Calculated properties

C$_{17}$H$_{18}$OS$_{2}$ in Iba2 by r²SCAN+rVV10 => electron band mass 2.70 m₀
Y4PtPS2 in P2/m by r²SCAN => real part of the dielectric function at 633 nm 3.7, imaginary relative permittivity (2nk) at 633 nm 3.6
Hg$_{2}$Cd in I4/mmm by r²SCAN => occupation n_5d per Hg atom 10, occupied Hg 5d band center relative to the Fermi level -7.46 eV, occupation n_4d per Cd atom 10, occupied Cd 4d band center relative to the Fermi level -9.41 eV
CaRh$_{2}$In$_{9}$ in P6/mmm by r²SCAN => color coordinate L* 85, redness (a*) -1, CIELAB b* 2, C* (CIELAB color) 2
Co5ZnAl4 in P4/mmm by r²SCAN => nearest-neighbour Co–Al distance 2.43 angstrom, nearest-neighbour Co–Zn distance 2.48 angstrom
C$_{18}$H$_{10}$Cl$_{6}$N$_{4}$ in C2/c by r²SCAN+rVV10 => mean Bader atomic volume of carbon 9.5 Å³, mean Bader atomic volume of hydrogen 6.0 Å³, mean Bader atomic volume of nitrogen 15.0 Å³, mean Bader atomic volume of chlorine 29.6 Å³
CsKHI$_{3}$ in Cmcm by r²SCAN+rVV10 => nearest-neighbour H–I distance 1.92 angstrom, nearest-neighbour K–I distance 3.31 angstrom, nearest-neighbour Cs–I distance 3.67 angstrom
Sc$_{2}$Pd$_{3}$Ga in P-3m1 by r²SCAN => G-modulus 17.2 GPa, modulus of elasticity 49.4 GPa, Poisson's ratio σ 0.44, ρ$_{calc}$ 7.99 g/cc, bulk modulus B 132 GPa, A^U 7.0
Ca$_{2}$InRuO$_{6}$ in P2$_{1}$/c by r²SCAN => occupation n_5s per In atom 0.5, In 5s-band center vs. VBM (occupied states) -5.98 eV, occupation n_5p per In atom 0.7, In 5p-band center vs. VBM (occupied states) -4.07 eV, occupation n_4d per Ru atom 5.5, Ru 4d-band center vs. VBM (occupied states) -4.18 eV
C$_{20}$H$_{24}$N$_{2}$O$_{6}$ in P-1 by r²SCAN+rVV10 => Bader partial charge averaged over C sites 0.36 e, Bader partial charge averaged over H sites 0.06 e, Bader partial charge averaged over O sites -1.16 e, Bader partial charge averaged over N sites -0.82 e
K$_{3}$Li$_{2}$AlF$_{9}$ in P-3m1 by r²SCAN => principal EFG component V$_{zz}$ at the Li site -0.01 ×10²¹ V/m², principal EFG component V$_{zz}$ at the Al site 0.00 ×10²¹ V/m²
FeSi-type PtAl by r²SCAN => Bader partial charge averaged over Pt sites -2.17 e, Bader partial charge averaged over Al sites 2.17 e